Computed values

PBEsol+DMFT predicts that the (110) surface of TiFe2Al (Fm-3m) (6.1 Å film) has a highest long-lived on-site d-electron moment in the paramagnetic (PM) phase of 0.842 μB, a largest equal-time local magnetic moment of any d shell of 1.922 μB and a mass enhancement m*/m of 1.873. PBEsol+DMFT predicts that Ba2RuO2Se2 (C2/m) has a highest long-lived on-site d-electron moment in the paramagnetic (PM) phase of 1.738 μB and a largest equal-time local magnetic moment of any d shell of 2.141 μB. PBEsol+DMFT predicts that TaNbIr4 (P1) has a highest long-lived on-site d-electron moment in the paramagnetic (PM) phase of 0.061 μB, a largest equal-time local magnetic moment of any d shell of 1.690 μB and a mass enhancement m*/m of 1.014. PBEsol+DMFT gives Co2NiAg intermetallic (No. 139) a highest long-lived on-site d-electron moment in the paramagnetic (PM) phase of 1.513 μB and a largest equal-time local magnetic moment of any d shell of 1.826 μB.